DFT results

Si-site C complexed with H in the vicinity of the interface between SiO2 and basal-plane 4H-SiC, depth 1.4 Å in the 4H-SiC, SiO2 on C-face (000-1), interface 2 by TASK (remark: one site in one model; shallow levels aren't counted; includes a wider rearrangement of the stack; its depth differs with its charge) -> thermodynamically stable charge state with E_F at the 4H-SiC valence band maximum 3 e, equilibrium defect charge with E_F aligned to the bottom of the conduction band of 4H-SiC -1 e